Compound; Space group; Functional; Result
Sr2Pt2Al; C2/c; r²SCAN; "EFG tensor eigenvalue V_zz for Pt 29.9 ×10²¹ V/m²; asymmetry parameter of the electric field gradient at Pt 0.96"
Rb2MgCrF6; I4/mmm; r2SCAN+U; "EFG tensor eigenvalue V_zz for Rb 1.45 ×10²¹ V/m²; abs(C_Q) for Rb 4.69 MHz; highest nuclear quadrupole resonance frequency of rubidium 2.34 MHz; EFG tensor eigenvalue V_zz for Mg -1.48 ×10²¹ V/m²"
Ir2ZrAl; I4/mmm; r²SCAN; "EFG tensor eigenvalue V_zz for Ir 10.0 ×10²¹ V/m²; asymmetry parameter of the electric field gradient at Ir 0.00; abs(C_Q) for Ir 197 MHz; highest nuclear quadrupole resonance frequency of iridium 98.6 MHz"
La5Ru; C2/m; r²SCAN; "EFG tensor eigenvalue V_zz for Ru -17.6 ×10²¹ V/m²; asymmetry parameter of the electric field gradient at Ru 0.18; abs(C_Q) for Ru 196 MHz; highest nuclear quadrupole resonance frequency of ruthenium 58.4 MHz"
Sr2Cu3AuGa4; P-4m2; r²SCAN; "EFG tensor eigenvalue V_zz for Au 4.69 ×10²¹ V/m²; asymmetry parameter of the electric field gradient at Au 0.00"
MnPt3; P63/mmc; r²SCAN; "EFG tensor eigenvalue V_zz for Pt 3.11 ×10²¹ V/m²; asymmetry parameter of the electric field gradient at Pt 0.93"
ZnAu2I4; I-42m; r2SCAN+rVV10; "EFG tensor eigenvalue V_zz for Au -1.23 ×10²¹ V/m²; asymmetry parameter of the electric field gradient at Au 0.00; abs(C_Q) for Au 16.2 MHz; highest nuclear quadrupole resonance frequency of gold 8.11 MHz"
Sr2NiIrO6; P21/c; r2SCAN+U; "EFG tensor eigenvalue V_zz for Ir -1.31 ×10²¹ V/m²; asymmetry parameter of the electric field gradient at Ir 0.32; abs(C_Q) for Ir 25.9 MHz; highest nuclear quadrupole resonance frequency of iridium 13.1 MHz"
Rb2AuTaSe4; Fddd; r2SCAN+rVV10; "EFG tensor eigenvalue V_zz for Au -13.2 ×10²¹ V/m²; asymmetry parameter of the electric field gradient at Au 0.13"
CaHg3; P63/mmc; r²SCAN; "EFG tensor eigenvalue V_zz for Hg 9.27 ×10²¹ V/m²; asymmetry parameter of the electric field gradient at Hg 0.16; abs(C_Q) for Hg 86.8 MHz; highest nuclear quadrupole resonance frequency of mercury 43.6 MHz"
WPt2Cu; P4/mmm; r²SCAN; "EFG tensor eigenvalue V_zz for W 3.75 ×10²¹ V/m²; EFG tensor eigenvalue V_zz for Pt 1.84 ×10²¹ V/m²; asymmetry parameter of the electric field gradient at Pt 0.00"
SrPtZnAl; R3m; r²SCAN; "EFG tensor eigenvalue V_zz for Pt 23.6 ×10²¹ V/m²; asymmetry parameter of the electric field gradient at Pt 0.00"
CuRhIrS4; Imma; r²SCAN; "EFG tensor eigenvalue V_zz for Ir -14.0 ×10²¹ V/m²; asymmetry parameter of the electric field gradient at Ir 0.09; abs(C_Q) for Ir 275 MHz; highest nuclear quadrupole resonance frequency of iridium 138 MHz"
YPt2Al5; Immm; r²SCAN; "EFG tensor eigenvalue V_zz for Pt -2.05 ×10²¹ V/m²; asymmetry parameter of the electric field gradient at Pt 0.66"
Sr2MnPt2; Immm; r²SCAN; "EFG tensor eigenvalue V_zz for Pt -29.4 ×10²¹ V/m²; asymmetry parameter of the electric field gradient at Pt 0.54"
Mg2FePt9; P4/mmm; r²SCAN; EFG tensor eigenvalue V_zz for Fe -0.12 ×10²¹ V/m²